First-principles data

Crystal	Case	Functional	Remark	log₁₀ of the reaction probability per gas-surface collision at 300 °C, without blocking by the layer
reaction Rh(MeCp)(chd)* → Rh(cyclo[CH2CHCHCHCHCH])(MeCp)* + H* on Rh(111) precovered with 7.6 O per nm²	1.57 nm² cell, chd: 1,3-cyclohexadiene	harmonic transition-state theory on RPBE//rev-vdW-DF2	the layer has a lower arrangement that the search missed; the layer rearranges into a higher form than its reference, and a lower one may exist; the search may have missed a lower arrangement of the layer; any barrier to entering the layer is left out; may be too fast, as any rise to the separated fragments isn't counted	-12.7
reaction Ru(tmm)(CO)3* → Ru(CH2C(CH)CH2)(CO)3* + H* on Ru(10-15) precovered with 8.9 O per nm²	1.69 nm² cell, tmm: trimethylenemethane	harmonic transition-state theory on r²SCAN+rVV10//rev-vdW-DF2	the same calculation in rev-vdW-DF2 missed its lab check on clean surfaces' barriers; the layer has a lower arrangement that the search missed; the layer rearranges into a higher form than its reference, and a lower one may exist; the search may have missed a lower arrangement of the layer; the barrier may be too low, as DFT didn't follow the whole path; may be too fast, as any rise to the separated fragments isn't counted	0.0
MoBr4* dissociation to MoBr3* + Br* on O/Mo(110) with 10.7 O atoms/nm²	1.12 nm² surface supercell	harmonic transition-state theory on RPBE//rev-vdW-DF2	the layer has a lower arrangement that the search missed; the layer rearranges into a higher form than its reference, and a lower one may exist; may be too fast, as any rise to the separated fragments isn't counted	-3.8
the reaction CF3CHO* → CF3CO* + H* on Ir(111) precovered with 3.9 N per nm²	1.03 nm² cell	harmonic transition-state theory on rev-vdW-DF2	this method missed its lab check on clean surfaces' barriers; any barrier to entering the layer is left out	-0.2